First-principles data

Formula & Symmetry & Functional & Formation energy [eV per atom] \\
\hline
MnZnSe2 & P-4m2 & DFT (LDA) & -0.27 \\